DFT results

We ran r2SCAN on AgHg2AlS4 [I-42m] and found that its rigidity modulus is 17 GPa and its E-modulus is 47 GPa.

We ran r2SCAN on NbMoO4 [Cmmm] and found that its rigidity modulus is 77 GPa and its E-modulus is 207 GPa.

We ran r2SCAN+U on Mg8V5O16 [P1] and found that its rigidity modulus is 87 GPa and its E-modulus is 221 GPa.

We ran r2SCAN on ε-Cu3Sb [Pmmn] and found that its rigidity modulus is 25 GPa and its E-modulus is 70 GPa.

When orthorhombic CrCoO₄ [Cmcm] is calculated with r2SCAN+U, the rigidity modulus is 47 GPa and the E-modulus is 117 GPa.

When trigonal Fe₅Si [P3̄m1] is calculated with r2SCAN, the rigidity modulus is 50 GPa and the E-modulus is 138 GPa.

We ran r2SCAN+U on orthorhombic Fe₃MnO₅ [Cmcm] and found that its rigidity modulus is 64 GPa and its E-modulus is 172 GPa.

We ran r2SCAN+rVV10 on orthorhombic BeB₂C₂ [Pmmn] and found that its rigidity modulus is 164 GPa and its E-modulus is 389 GPa.